{"compound": "scheelite-type BaWO4", "space_group": "I41/a", "system": "Ta on W's site", "method": "r2SCAN with HSE06 band edges", "remark": "further charges may be stable", "unpaired-spin count for q = +1": 0.00, "unpaired-spin count for q = 0": 1, "unpaired-spin count for q = -1": 0.00}
{"compound": "Tl2FeCl2F2", "space_group": "C2/m", "method": "r2SCAN+U+rVV10", "magnetization M [μB per atom]": 0.00}
{"compound": "HoWB4", "space_group": "Pbam", "system": "neutral W vacancy, W-rich", "method": "r2SCAN", "unrelaxed formation energy E_f [eV]": 3.85, "change in the non-4f part of the net moment [Bohr magnetons]": 0.0}
{"compound": "alpha-Bi2Mo3O12", "system": "Mo_Bi, 4e position (0.09, 0.13, 0.42), grown under conditions most conducive to this defect", "method": "r2SCAN with HSE06 band edges", "remark": "further charges may be stable", "energy of defect formation with the Fermi level at the gap centre [eV]": 1.78}